Formula & Symmetry & System & Method & Calculated electronic band gap [eV] \\
\hline
Nb3Si5C8 & P3m1 & - & AM05 & 0.00 \\
Pd6AuCu2Sn3 & Pmmm & -2.25% biaxial strain in the (010) plane & PBEsol & 0.00 \\